At the r²SCAN level, a Pb_{In} center in zinc-blende InAs in F-43m (charge state +1) (remark: the host's gap nearly or wholly closes in this functional) shows a diagonal element of the isotropic on-site force-constant matrix of Pb of 8.5 eV/Å².